DFT results

crystal & symmetry & functional & remark & directionally averaged hole effective mass (harmonic mean) [m0] \\
\hline
Ge$_{4}$O$_{9}$Sr & C2 & HSE06 & doubtful & 1.652 \\
Cd$_{2}$O$_{4}$Zr & Imma & vdW-DF & - & 1.574 \\